DFT results

We ran HISS on interstitial O in amorphous In2O3 (at a site where it rests at charge 0 as a peroxide ion, with O bonded to In at 2.17 Å, In at 2.46 Å, In at 2.46 Å, and O bonded to In at 2.12 Å, In at 2.22 Å) (remark: a learned potential made the glass; not checked against measurements, and a related check on crystals missed; one site in one model; may include the glass's own relaxation; includes a lasting rearrangement of the glass) and found that its (0/2-) defect level below the bottom of the conduction band is 1.18 eV and its (0/2-) defect level above the top of the valence band is 1.75 eV.
When the N_O defect in amorphous InGaZnO₄ (at an O site originally bonded to Ga at 1.88 Å, Ga at 1.96 Å, Zn at 2.08 Å, In at 2.28 Å) is calculated with DFT-r2SCAN (remark: a learned potential made the glass; not checked against measurements, and a related check on crystals missed; the RPA puts such levels lower in energy; one site in one model; includes a lasting rearrangement of the glass), the (1+/1-) defect level below the bottom of the conduction band is 0.48 eV.